DFT results

We ran ωB97M-V//ωB97X-D3(BJ) on the gas-phase ion-pair formation e⁻ + SnH3(OMe) → SnH3⁻ + OCH3⁺ (rearranged) + e⁻ (remark: not checked against measurements) and found that its thermochemical threshold energy at 0 K is 8.53 eV.
We ran r2SCAN-D4//ωB97X-D3(BJ) on the gas-phase dissociative electron attachment e⁻ + Si(O)Me → SiMe⁻ + O (remark: not checked against measurements) and found that its thermochemical threshold energy at 0 K is 5.32 eV.
When the gas-phase dissociative ionization e⁻ + Ta(GeH3)Cl4 → Ta(GeH3)Cl3 + Cl⁺ + 2 e⁻ is calculated with B2GP-PLYP-D3(BJ)//ωB97X-D3(BJ) (remark: not checked against measurements), the thermochemical threshold energy at 0 K is 16.85 eV.
When the gas-phase dissociative ionization e⁻ + Ga(Me-amd) → Ga⁺ + Me-amd + 2 e⁻ (Me-amd: N,N'-dimethylacetamidinato) is calculated with PBE0-D3(BJ)//ωB97X-D3(BJ) (remark: not checked against measurements), the thermochemical threshold energy at 0 K is 9.60 eV.
When dissociative ionization of gaseous CH3CHF into C2H3F + H⁺ + 2 e⁻ by electron impact (parent molecule: 1-fluoroethyl radical) is calculated with r2SCAN-D4//ωB97X-D3(BJ) (remark: not checked against measurements), the thermochemical threshold energy at 0 K is 15.34 eV.
When the gas-phase dissociative ionization e⁻ + Si(NMe2)3(OiPr) → Si(NMe2)3⁺ + OiPr + 2 e⁻ is calculated with PBE0-D3(BJ)//ωB97X-D3(BJ) (remark: not checked against measurements), the thermochemical threshold energy at 0 K is 9.96 eV.
When dissociative ionization of gaseous CoO2 into CoO + O⁺ + 2 e⁻ by electron impact is calculated with ωB97M-V//ωB97X-D3(BJ) (remark: not checked against measurements; a ground state's spin is unsure; spin-contaminated), the thermochemical threshold energy at 0 K is 17.11 eV.
When the AsH3⁺ + BCl + 2e⁻ fragmentation channel of gas-phase BCl(AsH3) under electron impact is calculated with CCSD(T)//ωB97X-D3(BJ) (remark: not checked against measurements; the neutral has a lower form), the thermochemical threshold energy at 0 K is 9.70 eV.